Computed values

When YGaGe (P3m1) is calculated with r2SCAN, the electrons per atom (filled shells, Y 4d) is 2.1, the band centre from the Fermi level (filled shells, Y 4d) is -2.88 eV, the electrons per atom (filled shells, Ga 4s) is 1.1, the band centre from the Fermi level (filled shells, Ga 4s) is -7.64 eV, the electrons per atom (filled shells, Ga 4p) is 2.2 and the band centre from the Fermi level (filled shells, Ga 4p) is -4.12 eV.

We ran r2SCAN on LuRu3O9 (P21/m) and found that its electrons per atom (filled shells, O 2p) is 4.8 and its band centre from the valence band top (filled shells, O 2p) is -3.92 eV.

We ran r2SCAN on the sodium strontium cerium oxide Na$_2$SrCeO$_4$ (#10) and found that its electrons per atom (filled shells, Ce 5d) is 1.5, its band centre from the valence band top (filled shells, Ce 5d) is -1.96 eV, its electrons per atom (filled shells, Ce 4f) is 0.9, its band centre from the valence band top (filled shells, Ce 4f) is -0.77 eV, its electrons per atom (filled shells, O 2p) is 5.0 and its band centre from the valence band top (filled shells, O 2p) is -1.20 eV.

We ran r2SCAN on MgRuCuGa intermetallic (#47) and found that its electrons per atom (filled shells, Ru 4d) is 7.8, its band centre from the Fermi level (filled shells, Ru 4d) is -2.29 eV, its electrons per atom (filled shells, Cu 3d) is 9.8, its band centre from the Fermi level (filled shells, Cu 3d) is -3.65 eV, its electrons per atom (filled shells, Ga 4s) is 1.2 and its band centre from the Fermi level (filled shells, Ga 4s) is -7.51 eV.

When Zn$_2$(OH)$_3$Cl (#62) is calculated with r2SCAN, the electrons per atom (filled shells, Cl 3p) is 5.7 and the band centre from the valence band top (filled shells, Cl 3p) is -2.19 eV.

We ran r2SCAN+rVV10 on Rb$_3$CeP$_2$S$_8$ (#4) and found that its electrons per atom (filled shells, S 3p) is 4.7 and its band centre from the valence band top (filled shells, S 3p) is -3.17 eV.

We ran r2SCAN+rVV10 on CsLa$_2$CuSeS$_3$ (#63) and found that its electrons per atom (filled shells, Cs 5p) is 6.0, its band centre from the valence band top (filled shells, Cs 5p) is -8.12 eV, its electrons per atom (filled shells, La 5d) is 1.8, its electrons per atom (filled shells, La 4f) is 0.2, its band centre from the valence band top (filled shells, La 4f) is -1.71 eV and its electrons per atom (filled shells, Cu 3d) is 9.7.

When C$_5$H$_5$BrCuN$_3$O$_2$ (#14) is calculated with r2SCAN+rVV10, the electrons per atom (filled shells, Cu 3d) is 9.8, the band centre from the valence band top (filled shells, Cu 3d) is -1.15 eV, the electrons per atom (filled shells, C 2p) is 2.4, the band centre from the valence band top (filled shells, C 2p) is -6.57 eV, the electrons per atom (filled shells, O 2p) is 4.3 and the band centre from the valence band top (filled shells, O 2p) is -5.12 eV.

When LiGeTaO$_5$ (#15) is calculated with r2SCAN, the electrons per atom (filled shells, O 2p) is 5.0 and the band centre from the valence band top (filled shells, O 2p) is -2.25 eV.

When Na2LaSbS4 (Imma) is calculated with r2SCAN, the electrons per atom (filled shells, La 5d) is 1.8, the electrons per atom (filled shells, La 4f) is 0.2, the band centre from the valence band top (filled shells, La 4f) is -1.56 eV, the electrons per atom (filled shells, Sb 5s) is 1.9, the band centre from the valence band top (filled shells, Sb 5s) is -7.74 eV and the electrons per atom (filled shells, Sb 5p) is 2.2.

When the cesium barium bromide Cs$_5$BaBr$_6$ (#12) is calculated with r2SCAN+rVV10, the electrons per atom (filled shells, Cs 5p) is 6.0, the band centre from the Fermi level (filled shells, Cs 5p) is -11.51 eV, the electrons per atom (filled shells, Ba 5p) is 5.7, the band centre from the Fermi level (filled shells, Ba 5p) is -16.00 eV, the electrons per atom (filled shells, Br 4p) is 5.8 and the band centre from the Fermi level (filled shells, Br 4p) is -5.80 eV.

We ran r2SCAN+rVV10 on the copper indium zirconium telluride CuInZrTe$_3$ (#11) and found that its electrons per atom (filled shells, Cu 3d) is 9.8, its band centre from the valence band top (filled shells, Cu 3d) is -3.04 eV, its electrons per atom (filled shells, In 5s) is 1.8, its band centre from the valence band top (filled shells, In 5s) is -3.97 eV, its electrons per atom (filled shells, In 5p) is 1.1 and its electrons per atom (filled shells, Zr 4d) is 2.9.

We ran r2SCAN on Ti$_3$NiIr$_2$GaAl$_2$ (#38) and found that its electrons per atom (filled shells, Ti 3d) is 2.8, its band centre from the Fermi level (filled shells, Ti 3d) is -2.34 eV, its electrons per atom (filled shells, Ni 3d) is 8.9, its band centre from the Fermi level (filled shells, Ni 3d) is -2.35 eV, its electrons per atom (filled shells, Ir 5d) is 8.0 and its band centre from the Fermi level (filled shells, Ir 5d) is -3.50 eV.

We ran r2SCAN on Nb$_2$FeRh$_5$ intermetallic (#55) and found that its electrons per atom (filled shells, Nb 4d) is 4.1, its band centre from the Fermi level (filled shells, Nb 4d) is -3.25 eV, its electrons per atom (filled shells, Fe 3d) is 6.5, its band centre from the Fermi level (filled shells, Fe 3d) is -2.92 eV, its electrons per atom (filled shells, Rh 4d) is 8.2 and its band centre from the Fermi level (filled shells, Rh 4d) is -3.03 eV.

When the hafnium zirconium silver germanide HfZrAg$_2$Ge$_4$ (#99) is calculated with r2SCAN, the electrons per atom (filled shells, Hf 5d) is 3.2, the band centre from the Fermi level (filled shells, Hf 5d) is -2.44 eV, the electrons per atom (filled shells, Zr 4d) is 3.2, the band centre from the Fermi level (filled shells, Zr 4d) is -2.14 eV, the electrons per atom (filled shells, Ag 4d) is 9.8 and the band centre from the Fermi level (filled shells, Ag 4d) is -5.11 eV.

We ran r2SCAN on La$_2$Ag$_5$Zn$_5$ intermetallic (#47) and found that its electrons per atom (filled shells, Zn 3d) is 10 and its band centre from the Fermi level (filled shells, Zn 3d) is -7.55 eV.

We ran r2SCAN on CaAg intermetallic (#221) and found that its electrons per atom (filled shells, Ag 4d) is 9.9 and its band centre from the Fermi level (filled shells, Ag 4d) is -5.05 eV.

We ran r2SCAN+rVV10 on C$_{13}$H$_{18}$N$_2$O$_4$ (#2) and found that its electrons per atom (filled shells, C 2p) is 2.8, its band centre from the valence band top (filled shells, C 2p) is -4.77 eV, its electrons per atom (filled shells, H 1s) is 0.6, its band centre from the valence band top (filled shells, H 1s) is -6.08 eV, its electrons per atom (filled shells, O 2p) is 4.9 and its band centre from the valence band top (filled shells, O 2p) is -3.52 eV.

We ran r2SCAN on the chromium phosphide CrP$_4$ (#15) and found that its electrons per atom (filled shells, Cr 3d) is 5.3, its band centre from the Fermi level (filled shells, Cr 3d) is -2.47 eV, its electrons per atom (filled shells, P 3p) is 3.4 and its band centre from the Fermi level (filled shells, P 3p) is -5.01 eV.

When the zirconium vanadium selenide ZrVSe$_4$ (#12) is calculated with r2SCAN+rVV10, the electrons per atom (filled shells, Zr 4d) is 2.8, the electrons per atom (filled shells, V 3d) is 3.7, the band centre from the Fermi level (filled shells, V 3d) is -2.08 eV, the electrons per atom (filled shells, Se 4p) is 4.4 and the band centre from the Fermi level (filled shells, Se 4p) is -2.67 eV.

When Ca$_2$Fe$_2$Si$_2$C (#12) is calculated with r2SCAN, the electrons per atom (filled shells, Fe 3d) is 7.0, the band centre from the Fermi level (filled shells, Fe 3d) is -2.17 eV, the electrons per atom (filled shells, Si 3p) is 3.3, the band centre from the Fermi level (filled shells, Si 3p) is -2.77 eV, the electrons per atom (filled shells, C 2p) is 3.4 and the band centre from the Fermi level (filled shells, C 2p) is -3.39 eV.

We ran r2SCAN+rVV10 on HfK<sub>2</sub>PbTe<sub>4</sub> (P2/m) and found that its electrons per atom (filled shells, K 3p) is 6.0, its band centre from the valence band top (filled shells, K 3p) is -14.43 eV, its electrons per atom (filled shells, Pb 6s) is 1.9, its band centre from the valence band top (filled shells, Pb 6s) is -7.41 eV, its electrons per atom (filled shells, Pb 6p) is 1.8 and its electrons per atom (filled shells, Hf 5d) is 2.6.

When NbVMn2 (Pmma) is calculated with r2SCAN, the electrons per atom (filled shells, Nb 4d) is 4.4, the band centre from the Fermi level (filled shells, Nb 4d) is -2.48 eV, the electrons per atom (filled shells, V 3d) is 3.9, the band centre from the Fermi level (filled shells, V 3d) is -1.87 eV, the electrons per atom (filled shells, Mn 3d) is 5.8 and the band centre from the Fermi level (filled shells, Mn 3d) is -2.31 eV.

We ran r2SCAN on In3GaO6 (Ia-3) and found that its electrons per atom (filled shells, In 5s) is 0.5, its band centre from the valence band top (filled shells, In 5s) is -4.59 eV, its electrons per atom (filled shells, In 5p) is 0.7, its band centre from the valence band top (filled shells, In 5p) is -2.83 eV, its electrons per atom (filled shells, Ga 4s) is 0.6 and its band centre from the valence band top (filled shells, Ga 4s) is -5.37 eV.

We ran r2SCAN on SrIrAl$_4$ intermetallic (#63) and found that its electrons per atom (filled shells, Ir 5d) is 8.3, its band centre from the Fermi level (filled shells, Ir 5d) is -3.08 eV, its electrons per atom (filled shells, Al 3p) is 2.2 and its band centre from the Fermi level (filled shells, Al 3p) is -2.87 eV.

We ran r2SCAN on MgAl(HPO$_4$)(PO$_4$)·2H$_2$O (#4) and found that its electrons per atom (filled shells, Al 3p) is 0.7, its band centre from the valence band top (filled shells, Al 3p) is -4.71 eV, its electrons per atom (filled shells, H 1s) is 0.4, its band centre from the valence band top (filled shells, H 1s) is -6.61 eV, its electrons per atom (filled shells, P 3p) is 1.1 and its band centre from the valence band top (filled shells, P 3p) is -5.06 eV.

We ran r2SCAN+rVV10 on the potassium indium neptunium selenide K$_4$InNp$_3$Se$_8$ (#166) and found that its electrons per atom (filled shells, K 3p) is 6.0, its band centre from the Fermi level (filled shells, K 3p) is -14.30 eV, its electrons per atom (filled shells, In 5s) is 1.0, its band centre from the Fermi level (filled shells, In 5s) is -6.04 eV, its electrons per atom (filled shells, In 5p) is 1.5 and its electrons per atom (filled shells, Np 6d) is 1.9.

We ran r2SCAN on Ag5InF8 (I-4) and found that its electrons per atom (filled shells, F 2p) is 5.6 and its band centre from the valence band top (filled shells, F 2p) is -3.92 eV.

We ran r2SCAN on Y$_2$Sc$_4$Ge$_3$O$_2$ (#139) and found that its electrons per atom (filled shells, Ge 4p) is 3.4, its band centre from the Fermi level (filled shells, Ge 4p) is -2.38 eV, its electrons per atom (filled shells, O 2p) is 4.9 and its band centre from the Fermi level (filled shells, O 2p) is -6.27 eV.

We ran r2SCAN+rVV10 on C12H14O7 (P21) and found that its electrons per atom (filled shells, C 2p) is 2.5, its band centre from the valence band top (filled shells, C 2p) is -5.43 eV, its electrons per atom (filled shells, H 1s) is 0.7, its band centre from the valence band top (filled shells, H 1s) is -5.19 eV, its electrons per atom (filled shells, O 2p) is 4.3 and its band centre from the valence band top (filled shells, O 2p) is -4.21 eV.

We ran r2SCAN on the magnesium rhodium antimonide MgRh$_2$Sb (#123) and found that its electrons per atom (filled shells, Rh 4d) is 8.6, its band centre from the Fermi level (filled shells, Rh 4d) is -2.73 eV, its electrons per atom (filled shells, Sb 5s) is 1.6, its band centre from the Fermi level (filled shells, Sb 5s) is -10.90 eV, its electrons per atom (filled shells, Sb 5p) is 3.4 and its band centre from the Fermi level (filled shells, Sb 5p) is -5.03 eV.

We ran r2SCAN+rVV10 on the potassium lead indium bromide KPbInBr$_6$ (#163) and found that its electrons per atom (filled shells, K 3p) is 6.0, its band centre from the valence band top (filled shells, K 3p) is -12.09 eV, its electrons per atom (filled shells, Pb 6s) is 2.0, its band centre from the valence band top (filled shells, Pb 6s) is -6.07 eV, its electrons per atom (filled shells, Pb 6p) is 1.3 and its electrons per atom (filled shells, In 5s) is 0.9.